Crystal & Case & Functional & Remark & Shortest H–Ru distance between the molecule and the surface (H in the molecule, Ru in the surface) [Å] & max. intramolecular H-H elongation (adsorbed vs. gas phase) [%] & net Bader charge on the adsorbed molecule [e] \\
\hline
bare Ru(0001) & H2 adsorbed on a full inhibitor layer of hexafluoroacetylacetone (enol) (bound by Hhfac → C5HO2F6* + ½ H2; 2.5 per nm²), 1.57 nm² cell & r2SCAN+rVV10 & the adsorbed molecule has a nearly broken bond & 1.72 & 22 & -0.03 \\